Formula & Case & Theory & Remark & Result \\
\hline
methylated amorphous SiO2 (a model of SiOCH), with 2.8 Si-CH3 and 1.4 OH per nm² & reaction O-H* + Si2Cl6 → O-Si(SiCl3)Cl2* + HCl, 1.45 nm² cell & r²SCAN+rVV10 & this method missed its lab check on barriers; one patch of a glass that a learned potential made; the slab may have a lower form & activation barrier (from the adsorbed state) 0.83 eV; transition-state energy (relative to the separated reactants) 0.29 eV \\
clean Si(001)-2×1 & reaction SiH3Cl(g) → SiH2Cl* + H* (dissociative adsorption) at the two atoms of one dimer (bare Si and bare Si), 2.36 nm² cell & HSE06-D3(BJ)//r²SCAN+rVV10 & r2SCAN+rVV10 missed its lab check on barriers & activation barrier (from the adsorbed state) 0.14 eV; transition-state energy (relative to the separated reactants) -0.46 eV; reverse barrier 1.99 eV \\